First-principles data

According to rev-vdW-DF2, the band of the bend of SnH bonded to three Si (2 modes per cell) at the reacting site after the step AsH3(g) → AsH2* + H* (at the two atoms of one dimer (bare Si and bare Sn)) on clean Si(001)-2×1 (2.4 nm² cell) (remark: not checked against measurements; the product may have lower forms) has an IR intensity per cell with the field normal to the surface of 0.3 km/mol.
According to GGA-PBEsol, the band of the symmetric C-H stretch of CH3 bonded to O (3 modes per cell) at the reacting site before the step O-Hf(OMe)3* + H2S → O-Hf(OMe)2(SH)* + MeOH (earlier: Hf(OMe)4 monomer binds at O-H and loses OMe as MeOH) on α-cristobalite SiO2(101) with a single-silanol density of 4.9 nm⁻² (in-plane cell area of 1.6 nm²) (remark: not checked against measurements) has an IR intensity per cell with the field normal to the surface of 100 km/mol.